Computed values

LAK on r2SCAN geometries run on a-InGaZnO4 (cooling rate 270 K/ps), Zn atom (bonded to 4 O at 1.89 to 2.03 Å), no defects, quench #8 (remark: such values missed their lab check; a learned potential made the glass) finished: quadrupole coupling C_Q of ⁶⁷Zn = 19.5 MHz